Simulation summary

HSE06 ΔSCF on r2SCAN geometries run on low-density a-InGaZnO₄ (ρ = 5.53 g/cm³), quenched, defect-free, sample ID 5 (remark: such values missed their lab check; a learned potential made the glass) finished: change in mean BE(O 1s) − mean BE(In 3d) vs. crystalline In₂O₃ = 0.23 eV, average O 1s − Ga 2p core-level binding energy difference minus that of crystalline β-Ga₂O₃ = -0.23 eV, change in mean BE(O 1s) − mean BE(Zn 2p) vs. crystalline ZnO = -0.22 eV
RPBE//r2SCAN+rVV10 run on α-cristobalite SiO₂(101) surface with a single-silanol density of 4.9 nm⁻², reaction O-H* + Si(nPr)(OMe)3 → O-Si(nPr)(OMe)2* + MeOH (first ligand exchange), 1.63 nm² supercell (remark: not checked against measurements) finished: adsorption energy prior to reaction, negative for binding = -0.08 eV, reaction energy with both reactants and products at infinite separation = -0.11 eV, reaction energy at the most stable site found, from separated reactants to separated products = 0.00 eV, reaction energy from separated reactants to adsorbed products, before desorption = -0.07 eV, energy cost of desorbing the gaseous product from the surface = -0.04 eV
rev-vdW-DF2//r2SCAN+rVV10 run on atomic O adsorbed on fluorinated α-Al2O3(1-102), with 8.2 terminal F and 8.2 bridging F per nm², surface coverage 0.82 /nm² (remark: not checked against measurements; the gap nearly closes, so it's sensitive to the cell and method; the surface is metastable, as it has a lower form; a bond of the surface opens) finished: Ead (negative values indicate attraction to the surface) = -1.14 eV, Ead referenced to 0.5 O₂ = 1.94 eV
transition-state theory on rev-vdW-DF2//r2SCAN+rVV10 run on bare Ru(0001), (cyclopentadienyl)trimethoxohafnium adsorbed on a full inhibitor layer of bis(dimethylamino)dimethylsilane (bound by SiMe2(NMe2)2 → SiC6H17N2* + ½ H2; 1.9 per nm²), less one molecule per cell,, 1.57 nm² cell (remark: not checked against measurements; with estimated vibrations) finished: Arrhenius E_des for intact molecular desorption at 250 °C = 1.43 eV, log10[k_des,mol (s⁻¹)] at 150 °C = 6.0, log10[k_des,mol (s⁻¹)] at 250 °C = 9.3, log10[k_des,mol (s⁻¹)] at 350 °C = 11.5